Calculated properties

Q: What does r2SCAN+rVV10 give for TlAs₄O₆Br (space group P6/mmm, No. 191)?
A: The formation energy is -1.24 eV per atom.

Q: What does r²SCAN give for MgBeSi₂P₄ (space group I4̄, No. 82)?
A: The bulk modulus divided by modulus of rigidity is 1.71, the longitudinal wave speed cL is 8.15 km s⁻¹, the transverse wave speed cT is 4.68 km s⁻¹, the mean acoustic wave velocity is 5.19 km s⁻¹, the characteristic Debye temperature Θ is 582 K and the minimum lattice thermal conductivity κ_min is 1.4 W/m·K.

Task: estimate the r²SCAN result for Mo2Ir2PtB5 (space group Imm2).
Answer: minimum B–B interatomic distance 1.78 Å, nearest-neighbour Ir–B distance 2.18 Å, nearest-neighbour Mo–B distance 2.19 Å and nearest-neighbour Pt–B distance 2.23 Å

Task: estimate the r²SCAN result for KNa₂GaO₃ (space group Pnma, No. 62).
Answer: first-order pressure coefficient of the electronic gap 70.8 meV/GPa, calculated derivative of the band gap with respect to ln V -4.43 eV, calculated direct-gap volume deformation potential aV -4.43 eV and incompressibility K 62.5 GPa